Compound; Symmetry; Case; Method; Result
intermetallic Tm6RuZn5; Cmmm; -; r2SCAN; "intrinsic coherence length ξ_0 from r²SCAN 1943 nm; λ_L (clean limit, r2SCAN) 69 nm; λ⟨ω²⟩ (r2SCAN) 66 meV²; Allen-Dynes logarithmic average frequency ω_ln calculated with the r2SCAN functional 10.9 meV"
Dy2O2Te; I4/mmm; -; HSE06; low-frequency dielectric constant 22.7
cesium selenide (Cs2Se); Pnma; -; r2SCAN+rVV10; K_0 14 GPa
samarium copper silicide (Sm3CuSi2); Pnma; -; r2SCAN; "shear modulus G 46 GPa; elastic modulus 115 GPa"
CsAg(SeO4)2; C2/m; -; r2SCAN; "shear modulus G 14 GPa; elastic modulus 35 GPa"
lanthanum nickel zinc silicide (La2Ni3ZnSi4); P-4m2; -; r2SCAN with the coupling to phonons; γ (r2SCAN, with SOC correction if any) 12.59 mJ/(mol K²)
intermetallic Na2HgPb; Cmcm; (111) face; r2SCAN+rVV10; specific surface energy 0.47 J m-2
nickel palladium telluride (NiPd2Te2); Ibam; -; r2SCAN+rVV10; "D_calc 9.53 g/cm3; decomposition energy ΔE_d (compound minus competing phases) 3 meV atom⁻¹; cohesion energy 4.07 eV/atom; N(E_F) 0.54 per eV per atom"